Na4Sn2Bi5 (P2/m), (30-1) surface / r2SCAN+rVV10 / surface energy 0.42 J/m²
Tl4AgTb5(105) (P4/mmm) / r2SCAN / surface energy 0.90 J/m²
ZnFe2(11-20) (P-3m1) / r2SCAN / surface energy 1.90 J/m²
RuCoMn6(221) (Cmmm) / r2SCAN / surface energy 2.04 J/m²
Nb8Fe (Fmmm), (011) surface / r2SCAN+rVV10 / surface energy 2.75 J/m²
cubic strontium zirconate(210) (Pm-3m) / r2SCAN / surface energy 1.34 J/m²
Pd7Fe5(113) (P4/mmm) / r2SCAN / surface energy 1.69 J/m²
AgCdInS3 (Cm), (51-2) surface / r2SCAN+rVV10 / surface energy 0.57 J/m²
wurtzite GaP (P63mc), (21-30) surface / r2SCAN / surface energy 0.81 J/m²; vs expt.: GaP (F-43m): surface energy 1.5 J/m² (single crystal, (110) face, indentation bend fracture)
Mo5Cr11 (Pm), (110) surface, no spin / LDA / surface energy 3.32 J/m²
ZnBaSbF(201) (P4/nmm) / r2SCAN+rVV10 / surface energy 0.66 J/m²
β-Gd2B4O9(101) / r2SCAN / surface energy 0.92 J/m²
Bi2O2Se (bismuth oxyselenide) (I4/mmm), (103) face / r2SCAN / surface energy 0.47 J/m²
Co7Ir (P-6m2), (10-10) surface / r2SCAN / surface energy 2.29 J/m²
ZnBa2As2(010) (Ibam) / r2SCAN+rVV10 / surface energy 0.47 J/m²
Pd2HfIn (Fm-3m), (111) surface / r2SCAN / surface energy 1.60 J/m²